[r2SCAN+D4] BiCu2SbS4 in Pmc21: magnetic moment per atom = 0.00 Bohr magnetons per atom
[DFT (r2SCAN)] half-Heusler HfCoSb in F-43m: magnetic moment per atom = 0.00 Bohr magnetons per atom
[DFT (r2SCAN)] Zr20PbBiSb12N2 in P31m: magnetic moment per atom = 0.00 Bohr magnetons per atom
[DFT (r2SCAN)] La25Ti in P63/m: magnetic moment per atom = 0.00 Bohr magnetons per atom